α-cristobalite SiO2(101) with 4.9 single silanols per nm², band of the rock of CH3 bonded to Si (mixed with the antisymmetric Si-C stretch of CH3 bonded to Si; the 2nd highest in wavenumber of 3 such; 2 modes per cell) at the reacting site before the step O-SiMe3* + ZrCp(NMe2)3 → O-Zr(C5H5)(NMe2)2* + SiMe3(NMe2) (earlier: SiMe3(NMe2) binds at O-H and loses NMe2 as HNMe2), 1.6 nm² cell; rev-vdW-DF2 (remark: not checked against measurements); infrared intensity (per cell, field normal to the surface) 0.2 km/mol